First-principles data

O-loss channel forming HfCl₂⁻ in DEA to gaseous HfOCl₂
functional: PBE0-D3(BJ)//ωB97X-D3(BJ)
remark: not checked against measurements
thermodynamic threshold energy at 0 K: 5.88 eV

the reaction CH3CH2CH2* → CH3CHCH2* + H* on Ru(10-11)
functional: rev-vdW-DF2
remark: this method missed its lab check
E_a from the adsorbed reactant: 0.18 eV

baddeleyite-type hafnia, Pb at the Hf position (Pb_Hf), charge 0, atom: Hf with 7 O at 2.04 to 2.25 Å, 3.5 Å from the defect
functional: r2SCAN meta-GGA
ground-state Bader charge of Hf: 2.65 e
Δq_Bader(Hf) relative to the pristine bulk: 0.00 e

amorphous InGaZnO4 of low density (5.24 g/cm³), O atom (bonded to 1 In and 2 Ga; 3.82 Å from the defect) at interstitial H (charge +1; as a hydroxyl; nearest metals Ga at 2.4 Å, In at 2.6 Å, Zn at 3.2 Å, Zn at 3.4 Å and Ga at 3.8 Å)
functional: LAK on r2SCAN geometries
remark: such values missed their lab check; a learned potential made the glass; the structure isn't a minimum in HSE06
C_Q(¹⁷O): 5.86 MHz